Computed values

formula  case  method  remark  surface-normal component of the infrared intensity per cell [km/mol]
otherwise hydrogen-saturated 2×1 silicon (001) surface  band of the symmetric Ge-H stretch of GeH3 bonded to Si (one mode per cell) at the reacting site after the step Ge2H6(g) → GeH3* + GeH3* (at neighbouring atoms of two dimers in one row (bare Si and bare Ge)), 2.4 nm² supercell  r2SCAN+rVV10  not checked against measurements; this method's intensities are noisy on Si and Ge, and weak ones by twofold or more; the product may have lower forms  29